DFT results

transition-state theory on r2SCAN+rVV10 predicts that tetrakis(dimethylamido)hafnium adsorbed on a full inhibitor layer of N,N-dimethylaniline (bound by PhNMe2 → C8H10N* + ½ H2; 2.0 per nm²) on bare W(110) (1.48 nm² cell) (remark: not checked against measurements; with estimated vibrations) has an Arrhenius desorption activation energy of the intact molecule at 250 °C of 0.80 eV, a log10 A (s⁻¹), molecular desorption, 250 °C of 19.1, a log10 of the rate coefficient for molecular desorption in s⁻¹ at 150 °C of 9.5, a log10 of the rate coefficient for molecular desorption in s⁻¹ at 250 °C of 11.4 and a log10 of the rate coefficient for molecular desorption in s⁻¹ at 350 °C of 12.6.
transition-state theory on rev-vdW-DF2//r2SCAN+rVV10 gives (dimethylamino)trimethylsilane adsorbed on Cu (100), bare (1.01 nm² surface unit cell) (remark: this method missed its lab check on desorption) an Arrhenius desorption activation energy of the intact molecule at 250 °C of 0.70 eV, a log10 of the rate coefficient for molecular desorption in s⁻¹ at 150 °C of 9.6, a log10 of the rate coefficient for molecular desorption in s⁻¹ at 250 °C of 11.2, a log10 of the rate coefficient for molecular desorption in s⁻¹ at 350 °C of 12.2 and a log10 of the rate coefficient for molecular desorption in s⁻¹ at 450 °C of 13.0.
transition-state theory on rev-vdW-DF2//r2SCAN+rVV10 predicts that 1,2,4-triazole adsorbed on amorphous Al₂O₃ surface with an OH density of 7.2 nm⁻² (1.11 nm² surface unit cell) (remark: not checked against measurements; includes a surface proton's move; one patch of a glass that a learned potential made; the slab has a lower form) has an Arrhenius desorption activation energy of the intact molecule at 250 °C of 1.34 eV, a log10 of the rate coefficient for molecular desorption in s⁻¹ at 150 °C of 1.9, a log10 of the rate coefficient for molecular desorption in s⁻¹ at 250 °C of 5.0, a log10 of the rate coefficient for molecular desorption in s⁻¹ at 350 °C of 7.0 and a log10 of the rate coefficient for molecular desorption in s⁻¹ at 450 °C of 8.5.
transition-state theory on rev-vdW-DF2//r2SCAN+rVV10 gives MoO2Cl2 adsorbed on a full inhibitor layer of pyrrole (bound by pyrrole → C4H4N* + ½ H2; 3.9 per nm²) on clean (100) surface of TiN (1.78 nm² surface unit cell) (remark: not checked against measurements; the inhibitors move aside, over an unknown barrier; with estimated vibrations) an Arrhenius desorption activation energy of the intact molecule at 400 °C of 1.55 eV, a log10 of the rate coefficient for molecular desorption in s⁻¹ at 250 °C of 4.2, a log10 of the rate coefficient for molecular desorption in s⁻¹ at 400 °C of 7.5 and a log10 of the rate coefficient for molecular desorption in s⁻¹ at 550 °C of 9.6.